First-principles data

When monoclinic ZnWO$_{4}$(010) on a scheelite CaWO$_{4}$(101) substrate is calculated with r2SCAN+rVV10, the work of separation W$_{sep}$ is 0.803 J m⁻², the closest atomic contact across the interface is 2.05 Å and the interface dipole potential is 0.701 eV.
When tetragonal AgGaS$_{2}$(101) on a cubic GaAs(100) substrate, coincidence cell 2 is calculated with r2SCAN+rVV10, the work of separation W$_{sep}$ is 0.845 J m⁻², the closest atomic contact across the interface is 2.27 Å and the interface dipole potential is 0.200 eV.
We ran r2SCAN+rVV10 on LuCoC$_{2}$ (Amm2) and found that its r2SCAN+rVV10 work of adhesion to MgO(001) is 0.94 J m⁻² and its wetting ratio with the (001) surface of MgO calculated using r2SCAN with rVV10 nonlocal correlation is 0.19.
When orthorhombic ZnGeN$_{2}$(010) on a tetragonal BaO$_{2}$(001) substrate is calculated with r2SCAN+rVV10, the work of separation W$_{sep}$ is 1.31 J m⁻², the closest atomic contact across the interface is 1.95 Å and the interface dipole potential is 2.60 eV.
When WS$_{2}$ monolayer on a RuO$_{2}$(110) electrode is calculated with r2SCAN+rVV10, the W$_{ad}$ (unrelaxed) is 0.429 J m⁻², the interlayer spacing at the contact is 2.37 Å, the contact work function is 5.51 eV and the sheet-induced vacuum level shift is -0.186 eV.
When rhombohedral Sr$_{2}$NBr(10$\bar{1}$4) on a hexagonal WSe$_{2}$(0001) substrate, coincidence cell 2 is calculated with r2SCAN+rVV10, the work of separation W$_{sep}$ is 0.419 J m⁻², the closest atomic contact across the interface is 3.29 Å and the interface dipole potential is -0.815 eV.
We ran r2SCAN on the IrSc/a-SiO$_{2}$ interface (remark: a learned potential made the glass) and found that its EWF is 3.34 eV, its workfunction of the detached gate metal is 2.89 eV and its W$_{sep}$ (unrelaxed) is 1.98 J m⁻².
We ran r2SCAN+rVV10 on trigonal Co$_{2}$AlSi$_{2}$(01$\bar{1}$1) on a cubic PbS(100) substrate and found that its closest atomic contact across the interface is 2.23 Å and its interface dipole potential is 0.764 eV.
When a film of hexagonal CdS(10$\bar{1}$0) on rock-salt MgO(100) is calculated with r2SCAN+rVV10 with HSE06 band edges, the valence band discontinuity ΔE$_{v}$ (positive if higher in CdS) is 0.673 eV and the conduction band discontinuity ΔE$_{c}$ (positive if higher in CdS) is -3.83 eV.
When trigonal Ti$_{2}$O(0001) on a rhombohedral Ca$_{2}$AsI(0001) substrate is calculated with r2SCAN+rVV10, the closest atomic contact across the interface is 2.71 Å and the interface dipole potential is 0.697 eV.
When the junction between In$_{0.625}$Al$_{0.375}$As$_{0.375}$P$_{0.625}$ and In$_{0.8125}$Al$_{0.1875}$P, strained to InP (001) is calculated with HSE06 + SOC, the conduction band discontinuity ΔE$_{c}$ (positive if higher in In$_{0.8125}$Al$_{0.1875}$P) is -0.0687 eV, the valence band discontinuity ΔE$_{v}$ (positive if higher in In$_{0.625}$Al$_{0.375}$As$_{0.375}$P$_{0.625}$) is 0.0995 eV, the calculated E$_{g}$(In$_{0.625}$Al$_{0.375}$As$_{0.375}$P$_{0.625}$) is 1.64 eV and the calculated E$_{g}$(In$_{0.8125}$Al$_{0.1875}$P) is 1.68 eV.
When a film of cubic Ge(100) on orthorhombic SrSnO$_{3}$(010) is calculated with r2SCAN+rVV10 with HSE06 band edges, the valence band discontinuity ΔE$_{v}$ (positive if higher in Ge) is 3.03 eV and the conduction band discontinuity ΔE$_{c}$ (positive if higher in Ge) is 0.127 eV.
When P42/mmc PtS(101) on F-43m CdS(110) is calculated with r2SCAN+rVV10, the work of separation W$_{sep}$ is 0.847 J m⁻², the closest atomic contact across the interface is 2.16 Å and the interface dipole potential is 0.358 eV.
We ran r2SCAN+rVV10 on P63/mmc Ta4AlC3(0001) on Fm-3m BaSe(100) and found that its closest atomic contact across the interface is 2.69 Å and its interface dipole potential is 2.80 eV.
We ran r2SCAN+rVV10 on hexagonal V$_{2}$AlC(0001) on a C40 TaGe$_{2}$(0001) substrate and found that its work of separation W$_{sep}$ is 5.58 J m⁻², its closest atomic contact across the interface is 2.59 Å and its junction contact potential is 0.417 eV.
When the GaS/WS$_{2}$ vdW heterojunction is calculated with r2SCAN+rVV10, the binding energy between the layers is 15.1 meV/Å², the d$_{int}$ is 3.49 Å and the interface dipole energy is -0.0359 eV.